First-principles data

According to r²SCAN, wadeite-type SnRb2Si3O9 has a conduction-band effective mass of 0.47 mₑ. According to r²SCAN+rVV10, ZrTe6Cl6 [Pbcm] has a conduction-band effective mass of 1.60 mₑ. According to r²SCAN, VAgO2F2 [P21/m, #11] has a conduction-band effective mass of 2.50 mₑ. At the r²SCAN level, BiPdTeO6 [P-31c] shows a conduction-band effective mass of 0.97 mₑ. At the r²SCAN+rVV10 level, Rb3YSc2Te6 (rubidium yttrium scandium telluride) [C2/m, #12] shows a conduction-band effective mass of 0.66 mₑ. At the r²SCAN level, BaAg2TiS4 [I222] shows a conduction-band effective mass of 1.10 mₑ. According to r²SCAN+rVV10, NpSe4Cl6 [P-1] has a conduction-band effective mass of 6.50 mₑ. At the r²SCAN+rVV10 level, NaPbAuS2 (sodium lead gold sulfide) [P2/c, #13] shows a conduction-band effective mass of 0.33 mₑ. At the r²SCAN+rVV10 level, Rb4CrS4 [P42/nmc] shows a conduction-band effective mass of 2.90 mₑ. According to r²SCAN, lanthanum tantalum oxynitride (LaTaON2) [Pmc21, #26] has a conduction-band effective mass of 0.61 mₑ. At the r²SCAN level, YBa3B9O18 [P63/m, #176] shows a conduction-band effective mass of 0.56 mₑ. According to r²SCAN+rVV10, C7H7Cl2CuN7 [P-1, #2] has a conduction-band effective mass of 46.00 mₑ. According to r²SCAN, RbH2PO3Se [Cm, #8] has a conduction-band effective mass of 0.44 mₑ. According to r²SCAN+rVV10, C20H8CoN6S8 [P-1, #2] has a conduction-band effective mass of 12.00 mₑ. At the r²SCAN level, calcium bichromate (CaCr2O7) [P21, #4] shows a conduction-band effective mass of 18.00 mₑ. According to r²SCAN, Li5BSe4 [Pmmn, #59] has a conduction-band effective mass of 0.72 mₑ. According to r²SCAN, Cs2Ba2PuO6 (cesium barium plutonium oxide) [C2/m, #12] has a conduction-band effective mass of 26.00 mₑ. According to r²SCAN+rVV10, C22H26Cd2N8O18 [P-1, #2] has a conduction-band effective mass of 8.60 mₑ. According to r²SCAN, Sc2Se2S [Immm, #71] has a conduction-band effective mass of 0.49 mₑ. At the r²SCAN level, Li2TlSb (lithium thallium antimonide) [Fm-3m, #225] shows a conduction-band effective mass of 0.20 mₑ. According to r²SCAN+U, VFeLaCaO6 [P1, #1] has a conduction-band effective mass of 3.10 mₑ. At the r²SCAN+rVV10 level, 2H-PbI2 [P-3m1] shows a conduction-band effective mass of 0.37 mₑ. According to r²SCAN+rVV10, CsRb3S2 (cesium rubidium sulfide) [P-4m2, #115] has a conduction-band effective mass of 0.36 mₑ. At the r²SCAN+U level, Cs2TlNi2F7 (cesium thallium nickel fluoride) [I4/mmm, #139] shows a conduction-band effective mass of 3.20 mₑ. According to r²SCAN, PbHgCdF6 (lead mercury cadmium fluoride) [P-31c, #163] has a conduction-band effective mass of 0.81 mₑ. According to r²SCAN+rVV10, K6IBr5 [C2/m, #12] has a conduction-band effective mass of 0.38 mₑ. According to r²SCAN, hafnium zirconate (HfZrO4) [Cmmm, #65] has a conduction-band effective mass of 0.97 mₑ. According to r²SCAN, Ga5P3Te2S [Pmm2] has a conduction-band effective mass of 0.21 mₑ. At the r²SCAN+rVV10 level, KNaAgP (potassium sodium silver phosphide) [P21/m, #11] shows a conduction-band effective mass of 0.31 mₑ. At the r²SCAN level, SrLaCuS3 (strontium lanthanum copper sulfide) [Cmcm, #63] shows a conduction-band effective mass of 0.75 mₑ. According to r²SCAN+U, YNi2PaO6 (yttrium nickel protactinium oxide) [P21/c, #14] has a conduction-band effective mass of 13.00 mₑ. According to r²SCAN, La2PH2I [P-3m1, #164] has a conduction-band effective mass of 0.53 mₑ.